Calculated properties

Q: What does PBEsol on r2SCAN geometries give for the point defect Y_{Ti} in Al₃Ti [I4/mmm, tetragonal] (rich limits from the elemental reference phases or the onset of spontaneous vacancy formation, neglecting secondary compound phases) (remark: not checked against measurements)?
A: The dissolution energy of Y from bulk Y (Ti-rich) is 0.98 eV and the dissolution energy of Y from bulk Y (Al-rich) is -0.64 eV.

Task: estimate the DFT (r2SCAN) result for Al on Si's site next to N on Si's site in diamond cubic Si [Fd-3m] (charge -1, Cs symmetry, atom: the defect's Al, with 1 N and 3 Si as neighbours).
Answer: largest wavenumber from the one-atom partial Hessian (rest of the lattice frozen) 368 cm^-1, Einstein wavenumber along the intermediate principal axis (all other atoms fixed) 314 cm^-1 and lowest vibrational wavenumber from the single-atom partial Hessian (all other atoms frozen) 312 cm^-1

Q: What does transition-state theory on ωB97M-V//r2SCAN+rVV10 give for the reaction O-H* + GaMe3 → O-GaMe2* + CH4 (first ligand exchange) on hydroxylated anatase TiO2(001), with 4.7 terminal OH per nm² (1.28 nm² cell) (remark: r2SCAN+rVV10 missed its lab check on barriers)?
A: The log10 k (s⁻¹) for barrier crossing from the adsorbed state, 300 °C is 6.7 and the log10 k (s⁻¹) for barrier crossing from the adsorbed state, 400 °C is 7.5.

Task: estimate the DFT (r2SCAN) result for the Hᵢ–Si_{Al} complex in sapphire (Al₂O₃) (net magnetization 0 μB (q = +2), 1 μB (q = +1)) (remark: it has rearranged away from the named sites; one charge is never the lowest (negative U); the pair isn't bound at some charges; one vibration describes it poorly; from an extrapolated curve; such barriers missed their lab check, and real ones can be far lower).
Answer: height of the crossing point above the initial-state minimum in the configuration coordinate diagram, electron capture at q = +2 0.39 eV and electron capture barrier from Marcus theory (initial charge state +2) 0.19 eV

Q: What does hybrid DFT (HSE06) give for the N_{B}–Al_{B} complex in h-BN [P6₃/mmc, hexagonal] (at the measured lattice, charge +1, spin 1/2, about C1 symmetry, nucleus: Al with 4 N at 1.74 to 2.04 Å, part of the defect, 2.75 Å from the atom with the most spin) (remark: the isotropic part lacks core polarization)?
A: The smallest-magnitude principal value of the ²⁷Al hyperfine tensor is 8.92 MHz, the intermediate-magnitude principal value of the ²⁷Al hyperfine tensor is 9.78 MHz and the ²⁷Al principal hyperfine constant A_ii (largest in magnitude) is 14.7 MHz.

Q: What does r2SCAN+rVV10 give for the reaction Hf-O + H2 → Hf-H + H-O of one molecule with one Hf-O bond in non-crystalline Hf₂Si₂O₅N₂ (at one 1.96 Å bond picked for a low transition state, with the attacked Hf bonded to 4 O and 2 N, and the leaving O to 1 Si and 1 Hf at an angle of 131° to the bond, with the molecule beside it, before it reacts) (remark: a learned potential made the glass)?
A: The distance of the departing oxygen atom from the attacked hafnium atom is 1.97 angstrom, the distance between the attacked Hf and the attacking H of the molecule is 2.29 angstrom, the d(H_attacking–H_transferred) is 0.76 angstrom and the internuclear distance r from the migrating H to the leaving-group O is 2.18 angstrom.

Q: What does r2SCAN+rVV10 on r2SCAN geometries give for an extra gold atom in CH₂-bridged organosilicate glass (SiCOH) with a CH₂ bridge fraction of 0.25 (q = +3, midgap Fermi level, mean over the most stable site in each supercell) (remark: not checked against measurements; the glass is a bond-switching model)?
A: The dissolution energy relative to bulk Au is 9.75 eV and the E_sol (ref. free Au atom) is 5.93 eV.

Task: estimate the transition-state theory on rev-vdW-DF2//r2SCAN+rVV10 result for the reaction H2S(g) → SH* + H* (dissociative adsorption; SH goes to the In atom and H to the As atom) at a threefold atom at the trench's edge and the dimer atom that it bears (bare In and bare As) on clean InAs(001)-β2(2×4) (2.96 nm² cell) (remark: r2SCAN+rVV10 missed its lab check on barriers).
Answer: log10 of the reaction rate per free site in s⁻¹ from the gas at 1 Torr and 400 °C 1.6, log10 of the reaction rate per free site in s⁻¹ from the gas at 1 Torr and 550 °C 1.8, log10 of the reaction rate per free site in s⁻¹ from the gas at 1 Torr and 700 °C 2.0, log10 k (s⁻¹) for barrier crossing from the adsorbed state, 400 °C 7.9, log10 k (s⁻¹) for barrier crossing from the adsorbed state, 550 °C 8.7 and log10 k (s⁻¹) for barrier crossing from the adsorbed state, 700 °C 9.3

Q: What does HSE06-D3(BJ) on r2SCAN+rVV10 geometries give for one Si atom on free-standing monolayer h-BN with a 21.8° tilt boundary of pentagons and heptagons, with B-B bonds (the relaxed defect's two sides differ, and one is called the upper) (remark: r2SCAN+rVV10 missed the one such barrier measured; bonds of the sheet break open; the atom probably desorbs more easily than it passes; partly strain, at r2SCAN+rVV10's lattice constant)?
A: The penetration barrier from the landing site, approaching from above is 2.29 eV and the penetration barrier from the landing site, approaching from below is 2.34 eV.

Q: What does HSE06 ΔSCF on r2SCAN geometries give for the Se_{As}–Mg_{Ga} complex in zincblende GaAs [F4̄3m, cubic] (charge 0, atom: Se with 3 Ga at 2.52 to 2.53 Å and 1 Mg at 2.59 Å, part of the defect) (remark: such values missed their lab check, which had only other elements; one k-point can split like atoms by about 0.3 eV)?
A: The ΔE_B(Se 3d) relative to Se_As (q = +1) is -0.40 eV.

Q: What does DFT (r2SCAN) give for the S_{O}–Lu_{Hf} complex in m-HfO₂ (charge +1, on the O site with 3 Hf at 2.04 to 2.14 Å, atom: O with 1 S at 1.72 Å, 2 Hf at 2.14 to 2.49 Å and 1 Lu at 2.21 Å, 1.7 Å from the defect)?
A: The ground-state partial charge on oxygen from Bader analysis is -1.19 e and the shift in the QTAIM atomic charge of O from its value in the defect-free crystal is 0.11 e.

Task: estimate the r2SCAN on r2SCAN+rVV10 geometries result for the reaction As-As + HF → As-F + H-As of one molecule with one As-As bond in non-crystalline As₂Se₃ (chosen typical bond 2.51 Å, attacked As 2×Se + 1×As, leaving As 2×Se + 1×As at 94°, 101° to the bond) (remark: the same calculation in r2SCAN+rVV10 missed its lab check on reaction energies; a learned potential made the glass).
Answer: overall reaction energy from the free gas molecule and guest-free glass to the product (negative if downhill) 0.87 eV

Q: What does RPBE//r2SCAN+rVV10 give for the etch step (*O)3Si(OSi(CH3)3) + HF(g) + H2O(g) → (*O)2SiF(OSi(CH3)3) + *OH + H2O(g) (HF breaking the Si-O back bond, with H2O as the proton's relay) on amorphous SiO₂ bearing 2.1 trimethylsiloxy groups and 2.1 OH groups per nm² (surface Si with pre-reaction bonds to O of 1.59, 1.61, 1.65 and 1.65 Å, of which the 1.61 Å one breaks, lateral cell area 1.45 nm²) (remark: not checked against measurements; a better way to the gas may need less; one patch of a glass that a learned potential made; one site of one small amorphous model)?
A: The energy required to desorb the volatile reaction product is 0.14 eV.

Q: What does CCSD(T)//ωB97X-D3(BJ) give for the vapor-phase ligand metathesis of InF₃ with BCl₃ giving InClF₂ and BCl₂F (remark: not checked against measurements)?
A: The ΔH of reaction at 298 K is -121.7 kJ mol⁻¹.

Task: estimate the DFT (r2SCAN) result for zinc blende AlN with Ca on 4.17% of the cation sites and Ge on 4.17% of the cation sites (stress-free, one quasi-random Al44Ca2Ge2N48 cell) (remark: not checked against measurements).
Answer: relative energy with respect to the wurtzite phase 62.6 meV per formula unit

Q: What does DD-r2SCAN + one-dimensional multiphonon theory with HSE06 coupling give for Sc on Sn's site in rutile SnO2 [P42/mnm] (net spin 1 μB at charge 0 and 0 μB at charge -1) (remark: from an extrapolated curve; near or past the s-wave limit, so it only shows fast capture; such values missed their lab check badly, and real capture can be far faster)?
A: The hole trapping cross-section at 300 K, direct multiphonon mechanism, trap charge -1 before capture is 2.2e-12 cm².

Q: What does DFT (r2SCAN) give for a Zn atom (bonded to 5 O; 3.87 Å from the defect) at an O vacancy holding two H (charge 0; as two H on metals; the missing O was bonded to 2 In and 2 Zn; nearest metals In at 2.0 Å, Zn at 2.1 Å, Zn at 2.2 Å, In at 2.9 Å and Ga at 3.1 Å) in In-Ga-Zn oxide (amorphous, 1:1:4 metal atomic ratio) (remark: such values missed their lab check; a learned potential made the glass; the sign means little, as η is near 1)?
A: The QCC C_Q for Zn-67 is -28.6 MHz and the electric-field-gradient (EFG) asymmetry η is 0.97.

Q: What does rev-vdW-DF2 give for SiH₃CH₃ adsorbed at Ni/Si-terminated NiSi(111) with 1.3 nm⁻² of pre-adsorbed iPr-amd (1.54 nm² cell, iPr-amd: N,N'-diisopropylacetamidinate) (remark: an adsorbed state may be short-lived)?
A: The d(C–H) in the adsorbate is 1.10 angstrom, the d(C–Si) in the adsorbate is 1.88 angstrom and the d(Si–H) in the adsorbate is 1.50 angstrom.

Task: estimate the ωB97M-V/SMD//B3LYP-D4 result for the second intermediate in the aqueous cleavage of the Si-N bond of Si(OH)F2-NHSiH3 (a cluster model of silicon nitride) by H2F3⁻ (3 further explicit waters, etchant at 1 mol/L, associative path; at this point: adduct).
Answer: Wiberg bond index (WBI) for the Si-N bond to the departing group 0.44, charge of the central Si in Knizia's intrinsic atomic orbital scheme 2.00 e and intrinsic atomic orbital (IAO) charge of the departing nitrogen -0.95 e

Q: What does hybrid DFT (HSE06) give for the Si dangling bond backed by N_2O, with added S, in the interface region of Si₄O₅N₂ on a Si(001) substrate (distance from interface 1 into the amorphous Si₄O₅N₂: 1.9 Å) (remark: one site in one model)?
A: The total spin moment in charge state 0 is 1 μB, the shortest interatomic distance from the S atom to a bonded neighbour, Si, charge state 0 is 2.104 angstrom, the partial charge of the sulfur atom from intrinsic atomic orbitals, charge state 0 is -0.22 e and the largest Hirshfeld atomic magnetic moment, on S, in charge state 0 is 0.80 μB.

Task: estimate the DFT (PBEsol) result for perovskite BaTiO3 with 1 Zn for Ti and 1 O vacancy in 8 formula units (lowest arrangement found, stress-free, space group Cm, pseudocubic axes a ≤ b ≤ c, single domain at 0 K and fixed strain) (remark: the same calculation in r2SCAN+rVV10 missed its lab check; seems to include a switch that may be irreversible; the cell is polar, so this may be a frozen ferroelectric's response).
Answer: relative permittivity ε_r in the b direction from the D–E chord between ±1 MV/cm 187, field-induced polarization at 1 MV/cm along the b axis, for the stiffer field polarity 5.65 μC/cm2, b-axis energy storage density (ESD) at 1 MV/cm in the stiffer sense 2.50 J/cm³, field-induced polarization at 1 MV/cm along b in the softer sense 27.24 μC/cm2 and stored energy density ∫E dP from 0 to 1 MV/cm along b, on the softer side of the P–E curve 2.55 J/cm³

Q: What does RPBE on rescaled PBEsol geometries give for a freestanding 0.68 nm thick membrane with (111) surface orientation, made of Pt [Fm3̄m, cubic] (3 atomic planes, ordered array of 7.5 O adatoms per nm² on the upper surface) (remark: not checked against measurements)?
A: The surface binding energy per adsorbed O atom with respect to ½ O₂ (negative if favourable, not ZPE-corrected) is -0.80 eV.

Task: estimate the DFT (r2SCAN) result for vacancy-assisted Ni migration in RhSi [Pnma, orthorhombic] (Si-site species + V_Si pair, cell setting b < a < c, chemical-potential range cut off by elemental precipitation or spontaneous vacancies, stability against other compounds not imposed) (remark: this method missed its lab check; diffusion in real samples may be far faster).
Answer: diffusion activation energy at the equilibrium vacancy concentration under Rh-rich conditions 1.74 eV and diffusion activation energy at the equilibrium vacancy concentration under Si-rich conditions 3.43 eV

Q: What does LC-ωPBE-D3(BJ)/SMD//B3LYP-D4 give for the aqueous oxidation of the Si-Si bond of SiF3-SiH(SiH3)2 (a cluster model of silicon) by HO2⁻ (3 further explicit waters, etchant at 1 mol/L, multistep oxidation) (remark: this method missed its lab check; the change with temperature is unreliable; another path, with a much lower barrier, may be taken instead)?
A: The lg(k/s⁻¹) per bond from Eyring theory at 80 °C and c(etchant) = 1 mol/L is 3.4.

Q: What does r2SCAN with half a core hole give for an O atom (of a hydroxyl; neighbours Zn at 1.91 Å (which has 4 O), Ga at 2.03 Å (5 O); H at 0.974 Å; 0.97 Å from the defect) at interstitial H (charge +1; as a hydroxyl; nearest metals Zn at 2.4 Å, Zn at 2.5 Å, Ga at 2.6 Å, Zn at 2.7 Å and Ga at 3.0 Å) in amorphous Ga-Zn oxide (Ga:Zn = 2:1) (1 eV broadening, energy scale calibrated to ZnO's measured peak) (remark: not checked against measurements; a learned potential made the glass; includes a lasting rearrangement of the glass)?
A: The X-ray absorption cross section at the single peak of the oxygen K edge is 1.21 Mb.

Task: estimate the PBEsol ΔSCF on HSE06 geometries result for a Hf atom (bonded to 6 O at 2.05 to 2.26 Å; 2.6 Å from the defect's centre; 3.4 Å into the amorphous HfO2 from the interface) at an O vacancy (charge 0; 5.1 Å into the amorphous HfO2 from the interface) in a stack of amorphous HfO2 on amorphous Al2O3 (remark: atoms' shifts narrowly missed their lab check; one small model of the interface; the frozen core made Hf's shifts 21% too large in test molecules).
Answer: ΔE_B(Hf 4f) referenced to the average line position inside the a-HfO₂ layer without the defect -0.35 eV, initial-state component of the Hf 4f binding-energy shift, referenced to the average peak position inside the pristine a-HfO₂ 0.03 eV and Hf 4f CLS, screening part (ref. mean line inside defect-free a-HfO₂) -0.38 eV

Task: estimate the r2SCAN+rVV10 result for the reaction Si-N + H2 → Si-H + H-N of one molecule with one Si-N bond in amorphous SiCN:H dielectric whose H atomic fraction is 21% (represented by Si₄₆N₃₂C₂₆H₂₈) (minimum from a search over such bonds) (remark: this method missed its lab check on reaction energies; the glass is a bond-switching model; this glass's gap and easiest reactions may be those of defects).
Answer: overall reaction energy from the free gas molecule and guest-free glass to the product (negative if downhill) -0.89 eV

Q: What does hybrid DFT (HSE06) give for the point defect Co_{In} in c-In₂O₃ (In site, CN = 6 (O), d_avg = 2.18 Å, M = 4 μB (q = 0), 3 μB (q = -1)) (remark: the carrier changes its orbital on the way; a real capture probably passes through an excited state; the host also self-traps holes; from an extrapolated curve; such barriers missed their lab check, and real ones can be far lower)?
A: The classical hole-capture energy barrier from the crossing of the configuration-coordinate curves, initial charge -1 is 0.39 eV.

Q: What does DD-PBE0 on HSE06 geometries give for the point defect Mn_{Si} in zincblende Si₀.₅Ge₀.₅ (an ordered alloy, charge -2, spin 5/2, about Td symmetry, nucleus: Ge with 4 Si at 2.39 to 2.41 Å, 6.06 Å from the atom with the most spin, mean of 12 alike)?
A: The ∫(ρ↑ − ρ↓) dV over the atom's Voronoi cell is 0.010 electrons.

Task: estimate the rev-vdW-DF2//r2SCAN+rVV10 result for the reaction F* + H* → HF(g) (recombinative desorption) at neighbouring atoms of two dimers in one row (Ge-F and Ge-H) on H-terminated Ge(001)-(2×1) except at the reaction site (A = 2.56 nm² per surface cell) (remark: not checked against measurements).
Answer: reaction energy ΔE_r to the isolated products 1.59 eV, E_rxn, adsorbed final state, no desorption 1.29 eV and E_des (product) 0.29 eV

Task: estimate the DFT (PBEsol) result for the band of the C-C stretch of CH bonded to two C (mixed with the Si-C stretch of C bonded to two C and Si; bend of CH bonded to two C; the 3rd highest in wavenumber of 3 such; one mode per cell) at the reacting site after the step N-H* + SiPh(OMe)3 → N-SiPh(OMe)2* + MeOH on β-Si₃N₄(0001) with surface densities of 6.0 nm⁻² for NH₂ and 6.0 nm⁻² for NH (in-plane cell area of 1.5 nm²) (remark: the product may have lower forms).
Answer: mean bond length ⟨r⟩ of the stretching bonds 1.401 angstrom

Q: What does hybrid DFT (HSE06) give for the Hᵢ–Sn_{Ga} complex in wurtzite GaN [P6₃mc, hexagonal] (charge +1, spin 1/2, about Cs symmetry, nucleus: Ga with 4 N at 1.93 to 1.96 Å, 3.23 Å from the atom with the most spin, mean of 2 alike) (remark: this charge is never the stable one)?
A: The ⁶⁹Ga nuclear quadrupole coupling eQV_zz/h is -7.63 MHz, the EFG asymmetry (V_xx − V_yy)/V_zz is 0.89, the ∫(ρ↑ − ρ↓) dV over the atom's Voronoi cell is 0.001 electrons, the integrated s spin density inside the atomic PAW sphere is -0.001 electrons and the integrated p spin density inside the atomic PAW sphere is -0.001 electrons.